Computed values

At the PET-OMAD-S (machine-learned potential) level, ordered YIn₀.₅Al₀.₅N₂ (No. 10) shows a lowest optical phonon at the zone centre (negative if imaginary) of -47.68 cm⁻¹.
At the SevenNet-l3i5+D3(BJ) (machine-learned potential) level, LuScTaNbO₈ (No. 3) (under biaxial strain of +4.5% in the (010) plane, other dimensions fixed) shows an energy relative to the unstrained cell of 57.52 meV/atom and a mean in-plane stress, positive in tension of 15.57 GPa.
According to LDA, ordered Ge₀.₇₅Si₀.₂₅ (No. 164) ((112̄0) plane strained biaxially by +2%) has a lowest optical phonon at the zone centre (negative if imaginary) of 51.16 cm⁻¹.
At the PBEsol level, CoNi₃Si₈ (No. 65) ((001) plane strained biaxially by +1%) shows a volume of 13.0 Å³/atom.
According to GFN1-xTB (tight binding), ordered Ge₀.₁₂₅Si₀.₈₇₅ (No. 38) (at the lattice parameters of SnSi₇) (remark: without LO-TO splitting) has a highest zone-center phonon frequency of 417 cm-1.
At the PBE level, Cs4GaNbBr12 (R-3m) (-0.5% uniaxial strain along [1-100]) shows a lattice constant a of 7.898 Å, a lattice constant c of 39.08 Å, a density of 3.888 g/cm³, a mean distance to the nearest neighbour of 2.807 Å, a shortest distance from Ga to its first shell of neighbours of 2.596 Å and a longest distance from Ga to its first shell of neighbours of 2.600 Å.
According to MACE-MPA-0 (machine-learned potential), AuSiAs (No. 216) has a formation energy of 0.25 eV/atom.
At the PBEsol level, Ti₄Fe₂O (No. 12) (remark: doubtful: it includes the strain energy of another functional's geometry) shows a formation energy of -0.79 eV/atom.
According to PET-MAD-S 1.6 (machine-learned potential), YSc₂In₂N₅ (No. 166) has a volume of 12.4 Å³/atom.
According to revPBE, Na₂PbO₂ (sodium plumbite) (No. 15) has a mean electron effective mass of 0.72 m_e.
At the r2SCAN level, Li4Mg2SiGeO8 (Pm) (remark: doubtful) shows a hole mass (harmonic mean over directions) of 3.105 m_e.
According to rev-vdW-DF2, ordered W₀.₅Mo₀.₅S₂ (No. 6) ((001) plane strained biaxially by +0.75%) has a volume of 18.2 Å³/atom.